Calculated properties

the gas-phase abstraction pathway from RhH(CO)4 + Cl to Rh(CO)4 + HCl was studied in CCSD(T)//ωB97X-D3(BJ) (remark: the same calculation in ωB97M-V missed its lab check on transition metals' reaction enthalpies), where its ΔH of reaction at 298 K equals -134.9 kJ mol⁻¹. Within r²SCAN-D4//ωB97X-D3(BJ), the gas-phase abstraction VCl4 + CH3 → VCl3 + CH3Cl (remark: the same calculation in ωB97M-V missed its lab check on transition metals' reaction enthalpies) is found to have a ΔH of reaction at 298 K of -4.1 kJ mol⁻¹. Within ωB97M-V//ωB97X-D3(BJ), the bimolecular gas-phase insertion step SiHCl + SiCl(CH3)3 → CH3SiHClSiCl(CH3)CH3 is found to have a ΔH of reaction at 298 K of -173.8 kJ mol⁻¹, a Gibbs free energy change for the reaction at 100 °C and 1 bar of -115.9 kJ mol⁻¹, a Gibbs free energy change for the reaction at 200 °C and 1 bar of -99.5 kJ mol⁻¹, a Gibbs free energy change for the reaction at 300 °C and 1 bar of -83.1 kJ mol⁻¹ and a Gibbs free energy change for the reaction at 400 °C and 1 bar of -66.7 kJ mol⁻¹. MoOCl3 + SiH2Cl2 → Mo(SiH2ClO)Cl4 (addition, gas phase) was studied in ωB97M-V//ωB97X-D3(BJ) (remark: not checked against measurements), where its ΔH of reaction at 298 K equals -15.6 kJ mol⁻¹, its Gibbs free energy change for the reaction at 100 °C and 1 bar equals 52.6 kJ mol⁻¹, its Gibbs free energy change for the reaction at 200 °C and 1 bar equals 71.6 kJ mol⁻¹, its Gibbs free energy change for the reaction at 300 °C and 1 bar equals 90.5 kJ mol⁻¹ and its Gibbs free energy change for the reaction at 400 °C and 1 bar equals 109.3 kJ mol⁻¹. Within ωB97M-V//ωB97X-D3(BJ), RuOF4 + HI → Ru(OH)F4I (addition, gas phase) (remark: not checked against measurements; spin-contaminated) is found to have a ΔH of reaction at 298 K of -68.1 kJ mol⁻¹, a Gibbs free energy change for the reaction at 100 °C and 1 bar of -26.1 kJ mol⁻¹, a Gibbs free energy change for the reaction at 200 °C and 1 bar of -14.6 kJ mol⁻¹, a Gibbs free energy change for the reaction at 300 °C and 1 bar of -3.2 kJ mol⁻¹ and a Gibbs free energy change for the reaction at 400 °C and 1 bar of 8.1 kJ mol⁻¹. Within PBE0-D3(BJ)//ωB97X-D3(BJ), the abstraction reaction SiH2I2 + GeH3 → SiH2I + GeH3I in the gas phase is found to have a ΔH of reaction at 298 K of 14.0 kJ mol⁻¹. the gas-phase ligand exchange Ta(CH3)3I2 + Al(CH3)3 → Ta(CH3)4I + Al(CH3)2I was studied in ωB97M-V//ωB97X-D3(BJ) (remark: not checked against measurements), where its ΔH of reaction at 298 K equals 2.2 kJ mol⁻¹, its Gibbs free energy change for the reaction at 100 °C and 1 bar equals -6.7 kJ mol⁻¹, its Gibbs free energy change for the reaction at 200 °C and 1 bar equals -9.6 kJ mol⁻¹, its Gibbs free energy change for the reaction at 300 °C and 1 bar equals -12.6 kJ mol⁻¹ and its Gibbs free energy change for the reaction at 400 °C and 1 bar equals -15.7 kJ mol⁻¹. Within r²SCAN-D4//ωB97X-D3(BJ), the gas-phase abstraction Pt(MeCp)(CH3)3 + O → Pt(MeCp)(CH2)(CH3)2 + OH (remark: the same calculation in ωB97M-V missed its lab check on transition metals' reaction enthalpies) is found to have a ΔH of reaction at 298 K of -40.2 kJ mol⁻¹.